Calculated properties

initially bare TiN(100), then modified (added F: 2.8 per nm²), recoil ejection of F from the surface, kick along the outward normal to the F atom, which has 1 F-Ti bond to the surface and is outermost, 0.71 nm² cell at 0 K, one trajectory after a recoil of 6.479 eV by r²SCAN molecular dynamics (remark: the fragment may still share charge with the slab where its flight was stopped) -> pull-back force on F at 6.9 fs 3.23 eV/Å, pull-back force on F at 14.91 fs 2.38 eV/Å, pull-back force on F at 22.7 fs 1.66 eV/Å, pull-back force on F at 33.47 fs 0.83 eV/Å, pull-back force on F at 45.47 fs 0.46 eV/Å
p(2×2)-reconstructed Si(100) slab (initially adsorbate-free, tilted dimers) with F added at a surface density of 1.7 nm⁻², recoil ejection of F from the surface, 6.785 eV primary knock-on atom F in the topmost position, 1 F–Si bond to the slab, directed along the normal toward vacuum, 1.18 nm² cell, 0 K, one simulation by r²SCAN molecular dynamics -> pull-back force on F at 6.78 fs 3.91 eV/Å, pull-back force on F at 14.93 fs 2.94 eV/Å, pull-back force on F at 23.28 fs 2.15 eV/Å, pull-back force on F at 35.69 fs 1.10 eV/Å, pull-back force on F at 50.7 fs 0.39 eV/Å, pull-back force on F at 67.66 fs 0.22 eV/Å
fluorinated α-Al2O3(0001), with 5.1 terminal F and 5.1 bridging F per nm², recoil ejection of F from the surface, kick along the outward normal to the F atom, which has 1 F-Al bond to the surface and is outermost, 1.37 nm² cell at 0 K, one trajectory after a recoil of 8.106 eV by r²SCAN molecular dynamics -> pull-back force on F at 6.21 fs 4.83 eV/Å, pull-back force on F at 13.74 fs 3.93 eV/Å, pull-back force on F at 21.71 fs 2.67 eV/Å, pull-back force on F at 34.32 fs 1.44 eV/Å, pull-back force on F at 50.98 fs 0.66 eV/Å, pull-back force on F at 68.98 fs 0.32 eV/Å